| crystal | symmetry | system | theory | remark | ²⁹Si Fermi contact term [MHz] | anisotropic HF interaction constant b for ²⁹Si (defined by A∥ = a + 2b) [MHz] |
|---|---|---|---|---|---|---|
| α-quartz silicon dioxide | P3$_2$21, #154 | point defect $\mathrm{Ag_{i}}$, charge +2, spin 1/2, about C2 symmetry, nucleus: Si with 4 O at 1.58 to 1.69 Å, 2.89 Å from the atom with the most spin, mean of 2 alike | HSE06 hybrid DFT | the isotropic part lacks core polarization | 5.82 | 0.40 |
| silicon | - | $\mathrm{B_{Si}}$-$\mathrm{Au_{Si}}$ pair, charge +1, spin 1/2, about C3v symmetry, nucleus: Si with 4 Si at 2.35 to 2.38 Å, 7.92 Å from the atom with the most spin, mean of 3 alike | HSE06 hybrid DFT | sensitive to the k-mesh; rough, as it's sensitive to the k-mesh; the isotropic part lacks core polarization | -3.36 | -1.24 |
| 4H-silicon carbide | - | $\mathrm{H_{i}}$-$\mathrm{Ge_{Si}}$ pair, 4H polytype, charge 0, spin 1/2, on the quasi-cubic site of Si, about Cs symmetry, nucleus: Si with 4 C at 1.87 to 1.89 Å, 3.97 Å from the atom with the most spin, mean of 2 alike | r2SCAN on HSE06 geometries | this charge is never the stable one; the isotropic part lacks core polarization | -32.5 | -3.19 |
| β-silicon nitride | P6$_3$/m, #176 | $\mathrm{O_{i}}$-$\mathrm{C_{Si}}$ pair, charge -1, spin 1/2, about C1 symmetry, nucleus: Si with 4 N at 1.71 to 1.75 Å, 1.71 Å from the atom with the most spin | PBEsol on HSE06 geometries | this charge is never the stable one; the isotropic part lacks core polarization | 25.7 | -0.84 |
| zircon-type hafnium orthosilicate | - | point defect $\mathrm{V_{Si}}$, charge +1, spin 3/2, about Cs symmetry, nucleus: Si with 5 O at 1.65 to 1.78 Å, part of the defect, 3.28 Å from the atom with the most spin | HSE06 hybrid DFT | this charge is never the stable one; a lower, rearranged state exists; the state is in doubt; the ground state is unsure; the isotropic part lacks core polarization | 8.79 | -0.18 |
| sinoite (disilicon dinitride oxide) | - | $\mathrm{V_{Si}}$-$\mathrm{V_{O}}$ pair, charge -1, spin 1/2, about C1 symmetry, nucleus: Si with 1 O at 1.63 Å and 3 N at 1.69 to 1.76 Å, 1.69 Å from the atom with the most spin | r2SCAN on HSE06 geometries | the isotropic part lacks core polarization | 32.5 | -2.03 |